First-principles data

Q: What does PET-OMat-S (machine-learned potential) give for a substitutional Na impurity at the Si site (Na_Si) in hexagonal Ti5Si3 (site fraction 1/12)?
A: The substitution energy E_sub is 5.45 eV.

Task: estimate the HSE06 hybrid DFT result for a substitutional N impurity at the O site (N_O) (site 2 of 6) in Ti3NbO8 in Pmm2 (site fraction 1/16) (remark: doubtful: it includes the strain energy of another functional's geometry).
Answer: substitution energy E_sub 2.71 eV

Q: What does r2SCAN+D3(BJ) give for Zn substituting for Ge in BaMgAgGe2 in I-4m2 (1 in 18)?
A: The substitution energy E_sub is 0.72 eV.

Task: estimate the PET-OMAD-S (machine-learned potential) result for Pb substituting for Ta in D022 TaAl3 in I4/mmm (1 in 9).
Answer: substitution energy E_sub 3.53 eV